Calculated properties

We ran r²SCAN+rVV10 on Mn6P2Se3 [R3m] and found that its enthalpy of formation is -0.74 eV/atom.